DFT results

- Cd2Zn2SnGeO8 [Pmm2]: MACE-MPA-0+D3(BJ) (machine-learned potential) transverse speed of sound in a polycrystal 2.756 km/s, elastic Debye temperature 396.8 K
- AlAs6Ga5 [R3, #146], neutral missing As atom (site 4 of 4), 48-atom supercell: PBE mean outward shift of the defect site's first shell of neighbours -0.187 Å, largest shift of a host atom 0.442 Å
- vacancy-ordered double perovskite rubidium hafnium chloride: LDA (remark: doubtful: it includes the strain energy of another functional's geometry) formation energy -2.14 eV/atom
- HfMoN2 [P-6m2, #187], neutral interstitial C, 36-atom supercell, referenced to the pure elements: PBE formation energy 4.31 eV
- ordered Sn0.125Ge0.25Si0.625 [Cm, #8]: GFN1-xTB (tight binding) volume 23.6 Å³/atom
- alpha-rhodium(III) oxide(0001) surface, 6.9 Å thick: optB88-vdW (remark: doubtful: it includes the strain energy of another functional's geometry) surface energy 1.65 J/m2
- CrN2Ti [P4/mmm, #123]: PBEsol density of states within about 0.2 eV of the Fermi level 0.410 states/eV per atom, mean Fermi velocity 4.860 10⁵ m/s, spin polarisation near the Fermi level 7.00 %, largest spin moment on one atom 2.036 μB
- N3Ta2V(10-11) surface [P-62m, #189], 9.6 Å thick: r2SCAN density of states within about 0.2 eV of the Fermi level 0.360 states/eV per atom
- AlGaIn2O6 [R3, #146]: PBEsol lattice constant a 5.209 Å, lattice constant c 13.59 Å, density 6.587 g/cm³, mean distance to the nearest neighbour 1.958 Å, mean distance from In to its 6 nearest neighbours 2.189 Å
- Se (selenium) [P3121, #152]: PBEsol lattice constant a 4.037 Å, lattice constant c 5.123 Å; vs measured: a = 4.364, c = 4.959 Å (trigonal (A8))
- GeC2Si5 [Amm2]: r2SCAN (remark: doubtful: it includes the strain energy of another functional's geometry) energy of mixing from Ge3Si5 and C3Si5 in the Amm2 structure 183.8 meV/atom
- ordered Si0.5Sn0.5(010) surface [Imm2, #44], film thickness: 7.4 Å, termination: H: r2SCAN electron affinity 3.65 eV
- ordered In0.75Ga0.25Te [I422, #97]: PET-MAD-S 1.6 (machine-learned potential) volume 32.2 Å³/atom
- Mg2O8Zr3 [P63mc, #186]: MACE-MPA-0 (machine-learned potential) elastic constant C44 29.26 GPa, Poisson's ratio (Hill average) 0.320
- In2PAs [R3m], (11-20) surface, 10.6 Å film: PBEsol electron affinity 4.16 eV
- ordered Mg0.5Zn0.5Se(110) surface [P4/mmm, #123], 13.6 Å thick: r2SCAN (remark: doubtful) density of states within about 0.2 eV of the Fermi level 0.051 states/eV per atom
- NiSi2Ti(001) surface [Pmmn, #59], 14.5 Å thick: PET-OMat-S (machine-learned potential) surface energy 0.98 J/m2
- CoFe4 [I4/mmm, #139]: r²SCAN+rVV10 net magnetic moment 2.49 μB/atom
- LiOH (lithium hydroxide) [P4/nmm, #129]: r²SCAN+D4 (remark: doubtful: it includes the strain energy of another functional's geometry) formation energy -1.70 eV/atom; vs measured: formation enthalpy = -487.23 kJ/mol (298 K)
- Al3Cu2Ni2(001) surface [C2/m, #12], 11.7 Å thick: PBE density of states within about 0.2 eV of the Fermi level 0.418 states/eV per atom
- B2CLaRh2(100) surface [I4/mmm, #139], 7.7 Å thick: r2SCAN (remark: doubtful: it includes the strain energy of another functional's geometry) surface energy 1.87 J/m2
- Y2O3 (yttria) [R-3c, #167], neutral missing Y atom, 30-atom supercell: LDA net spin moment of the cell 3 μB, largest spin moment on one atom 0.527 μB
- Fe3Pt, (111)-oriented film, ca. 8 Å thick, outermost platinum exchanged for nickel: r2SCAN density of states within about 0.2 eV of the Fermi level 1.088 states/eV per atom, spin polarisation near the Fermi level -67.58 %, largest spin moment on one atom 3.135 μB
- α-cristobalite silica(100) surface [P41212, #92], 10.2 Å thick: PBE ionization energy 7.06 eV; vs measured: SiO2 (amorphous): ionisation energy = 9.4 eV